DFT (r2SCAN) run on Mn₂AlC (P6₃/mmc) finished: volume = 11.3 Å³ per atom